Calculated properties

We ran DFT (LDA) on tetragonal (P42/nmc) Hf0.5Zr0.5O2 with uncompensated vacancies on 3.12% of the O sites (clamped to the polar phase's (111) plane at -2% biaxial strain, in its own lowest orientation, one quasi-random Hf16Zr16O62 cell) (remark: not checked against measurements) and found that its shortest pseudocubic lattice parameter is 4.995 angstrom, its intermediate pseudo-cubic cell parameter is 4.996 angstrom and its longest edge of the pseudocubic cell is 5.106 angstrom.
We ran B2GP-PLYP-D3(BJ)//ωB97X-D3(BJ) on the I⁻ + SiHBr2⁺ ion-pair channel of gas-phase SiHBr2I under electron impact (remark: not checked against measurements) and found that its thermochemical onset at 0 K is 7.72 eV.
When the reaction N-GaMe2* + NH3 → N-GaMe(NH2)* + CH4 (co-reactant's ligand exchange; following N-H* + GaMe3 → N-GaMe2* + CH4; the grafted Ga is bonded to one N and one NH2 of the surface) on β-Si3N4(0001) with 6.0 NH2 and 6.0 NH per nm² (1.50 nm² cell) is calculated with transition-state theory on r²SCAN+rVV10 (remark: this method missed its lab check on barriers), the log10 r (r in s⁻¹ per free site), from the gas phase at 1 Torr and 100 °C is -10.9, the log10 r (r in s⁻¹ per free site), from the gas phase at 1 Torr and 200 °C is -7.7, the log10 r (r in s⁻¹ per free site), from the gas phase at 1 Torr and 300 °C is -5.6, the log10 r (r in s⁻¹ per free site), from the gas phase at 1 Torr and 400 °C is -4.1, the log10(k/s⁻¹) from the adsorbed state at 100 °C is -6.1 and the log10(k/s⁻¹) from the adsorbed state at 200 °C is -1.8.
When a Zn atom (with a share of the trapped electrons; neighbours O at 1.85 and 2.05 Å; nearest metal In at 2.53 Å; 2.18 Å from the defect) at an O vacancy (charge 0; the missing O was bonded to 1 In and 2 Zn; nearest metals In at 2.0 Å, Zn at 2.2 Å, Zn at 2.6 Å, Ga at 3.1 Å and Ga at 3.3 Å) in amorphous InGaZnO4 of low density (4.75 g/cm³) is calculated with DFT-r2SCAN (remark: not checked against measurements; a learned potential made the glass; includes a lasting rearrangement of the glass; with the core hole its sign may differ), the initial-state Zn 1s binding energy relative to the average for zinc in the defect-free film is 0.85 eV and the initial-state Zn 1s core-level binding energy shift relative to the same atom in the defect-free structure is 0.78 eV.
When the ligand transfer F* + BCl3 → Cl* + BFCl2, which hands Cl to a top Al atom (originally bonded to 5 F) on 5-fold site of α-AlF3(01-12) (1.92 nm² cell) is calculated with ωB97M-V//r²SCAN+rVV10 (remark: r2SCAN+rVV10 missed its lab check on barriers; a lower path may exist; the saddle may be that of another motion), the activation energy from the adsorbed state is 0.44 eV, the energy of the transition state relative to the isolated reactants is -0.63 eV and the reverse activation energy from the adsorbed products is 0.01 eV.
When gaseous LaHEt2⁻ (doublet, anion of: diethylhydridolanthanum) is calculated with ωB97X-D3(BJ), the energy of zero-point vibrations is 3.483 eV.
We ran RPBE ΔSCF on r²SCAN+rVV10 geometries on an S atom (in CH3S; bonded to C, and to 3 Ru of the surface) of reacted MeSH (split into CH3S (on Ru) and H (on Ru)) on uncovered (0001) face of ruthenium (coverage 0.99 per nm²) (remark: not checked against measurements; other products may be lower) and found that its core-level S 2p3/2 binding-energy shift (relative to S bonded to H and C in gaseous MeSH, after adding the adsorbate-free surface's work function) is -1.66 eV.
We ran rev-vdW-DF2 on CHCHCHC(a) → CCHCHC(a) + H(a) on the Ni(111) facet (remark: this method missed its lab check) and found that its reaction barrier measured from the adsorbed reactant is 0.52 eV.
When reacted W(CO)6 (split into C5O5W (on Cu) and CO (on Cu)) on uncovered (111) face of copper (coverage 1.14 per nm²) is calculated with r²SCAN on r²SCAN+rVV10 geometries (remark: other products may be lower), the Φ (with adsorbate) is 5.29 eV.
We ran r²SCAN+rVV10//rev-vdW-DF2 on the reaction SiFI2* → SiI2* + F* on Si-terminated tetragonal WSi2(112) (remark: the same calculation in rev-vdW-DF2 missed its lab check; the surface itself rearranges) and found that its reaction barrier measured from the adsorbed reactant is 1.06 eV.
When a stack of MoSe2, MoSe2 and WSe2 (bottom to top) in AbA CaC AcA stacking (sites lettered from the bottom, anions in capitals, strained to a common lattice) is calculated with DFT (LDA) (remark: not checked against measurements; the LDA lacks long-range dispersion), the binding energy per pair of adjacent layers is 13.30 meV/Å².
We ran LAK + Boltzmann transport with a constant mean free path on As2Pt2Sr in P4/nmm, tetragonal (r2SCAN structure) (remark: the same calculation in r2SCAN missed its lab check; so anisotropic that a polycrystal's value can lie far from the mean) and found that its weak-field ordinary Hall coefficient at 295 K with the magnetic field along the a axis is 3.86 ×10⁻¹⁰ m³/C, its R_H (ordinary, B → 0, B ∥ c, T = 295 K, negative if electron-like) is -1.80 ×10⁻¹⁰ m³/C and its direction-averaged ordinary low-field Hall coefficient R_H at 295 K (negative for electrons) is 1.97 ×10⁻¹⁰ m³/C.